Within HISS, a Si dangling bond (backed by three Si, a centre of the Pb family) with added OH near the interface of SiO2/Si(001) (model 3) (0.9 Å deep in Si, measured from interface 1) (remark: one site in one model; shallow levels aren't counted; a lower structure may be missing; includes a wider rearrangement of the stack) is found to have a charge state stable for all Fermi levels in the Si band gap of 0.00 e.